Simulation summary

We ran r2SCAN+rVV10 on Ba3SbBO3 [P63/mmc, no. 194] and found that its average volume per atom is 24.4 Å^3/atom.